First-principles data

HfO2 (space group P42/nmc), interstitial C by r²SCAN with HSE06 band edges -> unpaired electron number in the q = +4 state 0.00, unpaired electron number in the q = +2 state 0.00, unpaired electron number in the q = +1 state 1, unpaired electron number in the q = 0 state 0.00
Zr2InN MAX phase, dilute O dopant on a N site by DFT (r2SCAN) -> dissolution enthalpy under solute-saturated conditions 0.76 eV, ΔV -0.7 Å³ per solute atom
Ga2Sn3Cl8 (space group C2/m) by r²SCAN+rVV10 -> distance between the nearest tin and chlorine atoms 2.62 Å, distance between the nearest gallium and chlorine atoms 2.64 Å
Ba3Sb2S7 (space group C2/c) by r²SCAN+rVV10 with HSE06 band edges -> n-type pinning energy below the conduction band minimum 1.20 eV